| Compound | Symmetry | Theory | Result |
|---|---|---|---|
| calcium iridium copper germanide CaIrCuGe₂ | I-4m2 | r2SCAN meta-GGA | avg. Bader charge (Ca) 1.42 e; avg. Bader charge (Ir) -1.06 e; avg. Bader charge (Cu) 0.00 e; avg. Bader charge (Ge) -0.18 e |
| Ca-Au-Ga-Al compound Ca₂AuGa₃Al₄ | P-4m2 | r2SCAN meta-GGA | avg. Bader charge (Ca) 1.39 e; avg. Bader charge (Au) -2.16 e; avg. Bader charge (Ga) -1.83 e; avg. Bader charge (Al) 1.21 e |
| TaNb12In3 | Pmmm | r2SCAN meta-GGA | avg. Bader charge (Ta) -0.37 e; avg. Bader charge (Nb) 0.24 e; avg. Bader charge (In) -0.85 e |
| plutonium rhodium arsenide Pu₂Rh₃As | R-3m | r2SCAN meta-GGA | avg. Bader charge (Pu) 1.17 e; avg. Bader charge (Rh) -0.66 e; avg. Bader charge (As) -0.37 e |
| Ca₂B₂O₅ | P-1 | r2SCAN meta-GGA | avg. Bader charge (Ca) 1.63 e; avg. Bader charge (B) 2.42 e; avg. Bader charge (O) -1.62 e |
| LiSr₂IO₆ | C2/m | r2SCAN meta-GGA | avg. Bader charge (Li) 0.92 e; avg. Bader charge (Sr) 1.65 e; avg. Bader charge (I) 3.64 e; avg. Bader charge (O) -1.31 e |
| Ca-Pd-In compound CaPdIn₄ | Cmcm | r2SCAN meta-GGA | avg. Bader charge (Ca) 1.38 e; avg. Bader charge (Pd) -1.06 e; avg. Bader charge (In) -0.08 e |
| potassium chromium plutonium selenide K₃CrPu₂Se₆ | C2/m | r²SCAN+rVV10 | avg. Bader charge (K) 0.79 e; avg. Bader charge (Cr) 1.30 e; avg. Bader charge (Pu) 1.72 e; avg. Bader charge (Se) -1.19 e |
| Cr(NH₃)F₃ | Aem2 | r²SCAN+U+rVV10 | avg. Bader charge (Cr) 2.04 e; avg. Bader charge (N) -1.21 e; avg. Bader charge (H) 0.46 e; avg. Bader charge (F) -0.74 e |
| Mg-Pd-Sn compound Mg₂Pd₂Sn | P4/mbm | r2SCAN meta-GGA | avg. Bader charge (Mg) 1.59 e; avg. Bader charge (Pd) -1.51 e; avg. Bader charge (Sn) -0.16 e |
| Ti2NbBi | P4/mmm | r2SCAN meta-GGA | avg. Bader charge (Ti) 0.80 e; avg. Bader charge (Nb) -0.45 e; avg. Bader charge (Bi) -1.16 e |
| rubidium lithium barium iodide RbLiBa₂I₆ | R3 | r²SCAN+rVV10 | avg. Bader charge (Rb) 0.81 e; avg. Bader charge (Li) 0.92 e; avg. Bader charge (Ba) 1.52 e; avg. Bader charge (I) -0.80 e |
| magnesium ruthenium gallium phosphide Mg₂Ru₅GaP₂ | P4/mbm | r2SCAN meta-GGA | avg. Bader charge (Mg) 1.64 e; avg. Bader charge (Ru) -0.57 e; avg. Bader charge (Ga) 0.28 e; avg. Bader charge (P) -0.35 e |
| NaNd₃GeS₇ | P6₃ | r2SCAN meta-GGA | avg. Bader charge (Na) 0.82 e; avg. Bader charge (Nd) 1.99 e; avg. Bader charge (Ge) 1.44 e; avg. Bader charge (S) -1.18 e |
| Yb-Ni-Ga compound Yb₄Ni₁₀Ga₂₁ | C2/m | r2SCAN meta-GGA | avg. Bader charge (Yb) 1.36 e; avg. Bader charge (Ni) -0.63 e; avg. Bader charge (Ga) 0.04 e |
| strontium bismuth antimonide SrBiSb₂ | P4/mmm | r²SCAN+rVV10 | avg. Bader charge (Sr) 1.35 e; avg. Bader charge (Bi) -0.16 e; avg. Bader charge (Sb) -0.60 e |
| La2IrZnIn | P21/m | r2SCAN meta-GGA | avg. Bader charge (La) 1.36 e; avg. Bader charge (Ir) -1.50 e; avg. Bader charge (Zn) -0.26 e; avg. Bader charge (In) -0.96 e |
| ZnMo6Te6 | C2 | r²SCAN+rVV10 | avg. Bader charge (Zn) 0.56 e; avg. Bader charge (Mo) 0.46 e; avg. Bader charge (Te) -0.55 e |
| Ti-Ni-Al compound Ti₁₂NiAl₃ | P4/mmm | r2SCAN meta-GGA | avg. Bader charge (Ti) 0.51 e; avg. Bader charge (Ni) -2.01 e; avg. Bader charge (Al) -1.37 e |
| manganese indium fluoride MnInF₃ | P-1 | r²SCAN+U+rVV10 | avg. Bader charge (Mn) 1.64 e; avg. Bader charge (In) 0.89 e; avg. Bader charge (F) -0.84 e |
| La-Ni-Cu compound La₃Ni₂Cu₃ | Cmcm | r2SCAN meta-GGA | avg. Bader charge (La) 1.34 e; avg. Bader charge (Ni) -0.85 e; avg. Bader charge (Cu) -0.77 e |
| Mn-Pt compound MnPt₄ | C2/m | r2SCAN meta-GGA | avg. Bader charge (Mn) 1.13 e; avg. Bader charge (Pt) -0.28 e |
| barium yttrium tin oxide Ba₂YSnO₆ | Fm-3m | r2SCAN meta-GGA | avg. Bader charge (Ba) 1.59 e; avg. Bader charge (Y) 2.20 e; avg. Bader charge (Sn) 2.56 e; avg. Bader charge (O) -1.32 e |
| lithium rhodium chloride Li₂RhCl₆ | P2₁/c | r2SCAN meta-GGA | avg. Bader charge (Li) 0.92 e; avg. Bader charge (Rh) 1.17 e; avg. Bader charge (Cl) -0.50 e |